Calculated properties

r2SCAN run on TbRhIn5 (P4/mmm, #123) finished: G = 40.0 GPa, Young modulus = 103 GPa, Poisson's ratio (μ) = 0.29, density = 8.71 g/cm^3, bulk modulus (K) = 80.0 GPa, Ranganathan–Ostoja-Starzewski anisotropy index = 0.08
r2SCAN run on Zr3Ga3Al (C2/m, #12) finished: reflectance (λ = 450 nm) = 45 %, reflectance (λ = 550 nm) = 47 %, reflectance (λ = 633 nm) = 48 %, reflectance (λ = 650 nm) = 49 %
r2SCAN+rVV10 run on C3H8ON2 (Fdd2, #43) finished: electron effective mass along a = 0.86 m_e, conduction-band effective mass along c = 0.95 m_e, electron effective mass along [010] = 1.0 m_e
r2SCAN run on pyrochlore Sm2Ti2O7 finished: mean net atomic charge of Sm from Bader analysis = 2.22 e, mean net atomic charge of Ti from Bader analysis = 2.38 e, mean net atomic charge of O from Bader analysis = -1.31 e
r2SCAN run on La2Pd3ZnSb4 (P-4m2, #115) finished: number of 3d electrons per zinc atom in filled states = 10, Zn 3d-band center vs. E_F (occupied states) = -8.15 eV, number of 5s electrons per antimony atom in filled states = 1.6, Sb 5s-band center vs. E_F (occupied states) = -10.06 eV, number of 5p electrons per antimony atom in filled states = 3.6, Sb 5p-band center vs. E_F (occupied states) = -3.75 eV
r2SCAN run on KAgO (I4/mmm, #139) finished: V_zz(O) = -8.53 ×10²¹ V/m², oxygen electric field gradient (EFG) asymmetry parameter = 0.03, modulus of the oxygen nuclear quadrupole coupling e²Qq/h = 5.28 MHz, highest pure quadrupole resonance frequency of oxygen = 1.58 MHz
r2SCAN run on KPb2P5O15 (Pc, #7) finished: V_zz(K) = 1.40 ×10²¹ V/m², potassium electric field gradient (EFG) asymmetry parameter = 0.22, modulus of the potassium nuclear quadrupole coupling e²Qq/h = 2.04 MHz, highest pure quadrupole resonance frequency of potassium = 1.03 MHz
r2SCAN+rVV10 run on In3TeI7 (P3m1) finished: V_zz(In) = -3.10 ×10²¹ V/m², indium electric field gradient (EFG) asymmetry parameter = 0.05, modulus of the indium nuclear quadrupole coupling e²Qq/h = 57.9 MHz, highest pure quadrupole resonance frequency of indium = 9.64 MHz, V_zz(Te) = -11.6 ×10²¹ V/m², tellurium electric field gradient (EFG) asymmetry parameter = 0.00